formula & system & theory & closest Ti-Cu approach [Å] & net atomic charge of the Ti solute from Bader analysis [e] & grain boundary expansion relative to the clean boundary, measured along the boundary normal [Å] \\
\hline
Ti at the Σ = 17 (410)[001] symmetric tilt boundary in face-centered cubic Cu & Cu-site substitution, solute areal density 3.79 nm⁻² & r2SCAN & 2.64 & 1.47 & 0.06 \\